{"formula": "GeSb2Te4 (GST124)", "sg": "No. 166", "case": "(0001) biaxial strain, ε = +1.5%", "xc": "PBEsol", "atomic volume [Å³/atom]": 29.2}
{"formula": "stannite MgCu2SnS4", "xc": "WC", "atomic volume [Å³/atom]": 20.7}
{"formula": "copper(II) molybdate-III", "sg": "No. 2", "case": "(001) biaxial strain, ε = -1%", "xc": "PBEsol", "net spin moment [Bohr magnetons per atom]": 0.00}
{"formula": "Ge1 Ni2 S4", "sg": "No. 227", "case": "(001) biaxial strain, ε = -3%", "xc": "r2SCAN", "mass density [g/cm³]": 4.541, "mean nearest-neighbour (NN) spacing [Å]": 2.294, "shortest bond length from S to its first coordination sphere [Å]": 2.288, "longest S bond length in the first coordination shell [Å]": 2.413, "lattice strain perpendicular to the (001) planes [%]": 6.039}
{"formula": "Cr1 O4 Pd1", "sg": "No. 65", "case": "FM configuration", "xc": "r2SCAN", "net spin moment [Bohr magnetons per atom]": 0.33}
{"formula": "Al2 As3 Ga1", "sg": "No. 156", "case": "(0001) biaxial strain, ε = +3.6%", "xc": "HSE06", "unit cell dimension a [Å]": 4.157, "unit-cell edge length c [Å]": 19.33, "mass density [g/cm³]": 4.001, "mean nearest-neighbour (NN) spacing [Å]": 2.461, "shortest bond length from Al to its first coordination sphere [Å]": 2.456, "longest Al bond length in the first coordination shell [Å]": 2.517}
{"formula": "Cl6 In1 Pb1 Sc1", "sg": "No. 149", "xc": "r2SCAN", "calculated bandgap [eV]": 3.17}
{"formula": "Hf1 Ni1 Si4 Zr2", "sg": "No. 6", "case": "using the HfTi2NiSi4 cell parameters", "xc": "PBEsol", "density of states within about 0.2 eV of the Fermi energy [states/eV per atom]": 0.442}